Simulation summary

formula  symmetry  system  theory  result
C18H8BrCl2F3N4  P-1  -  r2SCAN+rVV10  volume 12.0 Å³/atom
W<sub>3</sub>O<sub>8</sub>  P2/c  -  r2SCAN+U  energy above hull 88 meV/atom; density 8.41 g/cm³
MgNiRuGa  Pmmm  -  r2SCAN  electrons per atom (filled shells, Ni 3d) 9.0; band centre from the Fermi level (filled shells, Ni 3d) -1.38 eV; electrons per atom (filled shells, Ru 4d) 7.8; band centre from the Fermi level (filled shells, Ru 4d) -1.89 eV; electrons per atom (filled shells, Ga 4s) 1.2; band centre from the Fermi level (filled shells, Ga 4s) -7.04 eV
Sr<sub>5</sub>MgIn<sub>4</sub>  P4/mmm  -  r2SCAN  interband ε2 (0.5 eV) 44; interband ε2 (0.75 eV) 33; interband ε2 (1 eV) 16; interband ε2 (1.25 eV) 17; interband ε2 (1.5 eV) 15; interband ε2 (2 eV) 11
CaGdNi2Al4  Amm2  155Gd Mössbauer spectrum  r2SCAN  isomer shift against a source in SmPd3 (Gd) 0.38 mm/s; quadrupole coupling (Gd) 6.95 mm/s; field gradient Vzz (Gd) 15.8 ×10²¹ V/m²; field gradient's asymmetry (Gd) 0.93
Ac<sub>2</sub>Pu<sub>2</sub>O<sub>7</sub>  Fd-3m  -  r2SCAN+U  volume 16.7 Å³/atom
RbTlS<sub>2</sub>  I4/mcm  -  r2SCAN+rVV10 shifted to the HSE06 gap  refractive index at long wavelengths 2.38; electronic permittivity 5.66; refractive index at 589 nm 2.61; birefringence at long wavelengths 0.268; birefringence at 589 nm 0.275; onset of direct absorption at 1 per μm 2.41 eV
ScMgPd2Ga2  P-3m1  -  r2SCAN  shear modulus 40.0 GPa; Young's modulus 107 GPa; Poisson ratio 0.33; density 6.97 g/cm³; hydrostatic bulk modulus 98.7 GPa; universal anisotropy index 0.72
La<sub>2</sub>TiNbN<sub>5</sub>  Cmc2<sub>1</sub>  -  r2SCAN  electrons per atom (filled shells, Nb 4d) 2.9; band centre from the valence band top (filled shells, Nb 4d) -3.31 eV; electrons per atom (filled shells, N 2p) 4.0; band centre from the valence band top (filled shells, N 2p) -2.20 eV
La<sub>3</sub>Mg<sub>2</sub>Pt<sub>2</sub>AuIn  Amm2  -  r2SCAN  field gradient Vzz (Mg) 0.68 ×10²¹ V/m²; field gradient's asymmetry (Mg) 0.15; quadrupole coupling size (Mg) 3.28 MHz; highest NQR line (Mg) 0.979 MHz; field gradient Vzz (In) -2.97 ×10²¹ V/m²; field gradient's asymmetry (In) 0.81
ZrNi<sub>4</sub>B  P6/mmm  -  r2SCAN  resistivity times mean free path along worst axis 16.3 ×10⁻¹⁶ Ω m²
CrRuP  Pnma  -  r2SCAN  calculated band gap 0.12 eV
Na<sub>2</sub>PuF<sub>8</sub>  I4/mmm  -  r2SCAN  effective density of valence states at 300 K 1.8e+21 per cm³; distance to the next valence band of its spin 0.00 eV; distance to the valence top of the other spin 0.42 eV
WNi<sub>2</sub>Cu  P4/mmm  -  r2SCAN  reflectance (450 nm) 52 %; reflectance (550 nm) 59 %; reflectance (633 nm) 65 %; reflectance (650 nm) 65 %
Ca<sub>3</sub>Ag<sub>2</sub>Ga<sub>9</sub>  Immm  -  r2SCAN  unscreened plasma energy of free electrons 3.60 eV; least unscreened plasma energy over polarisations 2.78 eV; lowest plasmon 13.40 eV; plasmonic quality −ε1/ε2 at 633 nm 0.12; sunlight absorbed by an opaque piece 38 %; daylight through a 10 nm film 14 %
Br1 Cs4 I1 O1  P2$_{1}$/m  -  r2SCAN+rVV10  electrons per atom (filled shells, Cs 5p) 5.9; band centre from the valence band top (filled shells, Cs 5p) -8.53 eV; electrons per atom (filled shells, O 2p) 5.4; band centre from the valence band top (filled shells, O 2p) -0.11 eV; electrons per atom (filled shells, I 5p) 5.7; band centre from the valence band top (filled shells, I 5p) -2.56 eV